Computed values

| compound | case | functional | closest C(ads)–Ru(surf) contact [Å] | longest C-C bond length in the adsorbate [Å] | longest intra-adsorbate Ru-C bond length [Å] |
|---|---|---|---|---|---|
| Ru(PhEt)(chd) adsorbed on Ru(0001) precovered with 0.6 PhEt per nm² | 1.59 nm² cell, PhEt: ethylbenzene, chd: 1,3-cyclohexadiene | rev-vdW-DF2 | 2.21 | 1.54 | 2.34 |